First-principles data

compound & space group & case & functional & remark & substitution energy [eV] \\
\hline
Pd5SnP & P4/mmm & Ge substituting for Sn, 1 in 4 & HSE06 & - & 0.7 \\
cubic Ba₂NbIrO₆ & No. 225 & Y_Ba, sublattice concentration 1/6 & SevenNet-l3i5 (machine-learned potential) & - & -0.1 \\
Mg$_2$Cu$_3$Ge & P6$_3$/mmc & Fe$_\text{Cu}$, 1 in every 18 substituted & HSE06 & doubtful: it includes the strain energy of another functional's geometry & 0.6 \\
orthorhombic KMnF$_3$ & Pnma & Ni$_\text{Mn}$, 1 in every 8 substituted & HSE06 & not the ground state & 1.3 \\
HgTl$_4$S$_2$ & P$\bar{1}$ & I$_\text{S}$, 1 in every 10 substituted & GAM & doubtful & -0.1 \\
HfFeCo$_4$ & F$\bar{4}$3m & Ni$_\text{Co}$, 1 in every 16 substituted & MACE-MPA-0 (machine-learned potential) & - & -0.1 \\
ZnSiO$_3$ & Ibam & Sb$_\text{Si}$, 1 in every 8 substituted & mBEEF & doubtful: it includes the strain energy of another functional's geometry & 6.2 \\
Mg2CdHgSe4 & I-42m & Bi substituting for Hg, 1 in 4 & SG4 & - & 1.3 \\
Cr$_2$Hf$_2$C$_3$ & P$\bar{1}$ & Mn$_\text{Cr}$, 1 in every 10 substituted & MACE-MPA-0 (machine-learned potential) & - & 0.1 \\
YTl$_2$InBr$_6$ & R3 & Cd$_\text{Tl}$ (site 2 of 2), 1 in every 6 substituted & SevenNet-l3i5 (machine-learned potential) & - & 1.3 \\
MgZnO2 & Pmma & Hg substituting for Zn (site 1 of 2), 1 in 8 & PBEsol & - & 3.4 \\
Y$_4$Au$_3$Al & Pmm2 & Zn$_\text{Au}$ (site 1 of 3), 1 in every 12 substituted & r²SCAN & - & 1.1 \\
Hf$_2$Nb$_2$In & I4/mmm & Zn$_\text{In}$, 1 in every 5 substituted & HSE06 & - & 0.3 \\
Sn$_2$GeSi$_5$ & P3m1 & Sb$_\text{Ge}$ (site 2 of 2), 1 in every 6 substituted & r²SCAN & - & 0.7 \\
UPt2Sn & P63/mmc & In substituting for Sn, 1 in 8 & rMS-RPBEl & doubtful: it includes the strain energy of another functional's geometry & 0.3 \\
tetragonal SiS$_2$ & I$\bar{4}$2d & Ni$_\text{Si}$, 1 in every 8 substituted & SCAN & doubtful: it includes the strain energy of another functional's geometry & 3.1 \\